Computed values

Y2SbBr2 in #164
functional: r²SCAN+rVV10
calculated energy gap including spin-orbit interaction: 0.00 eV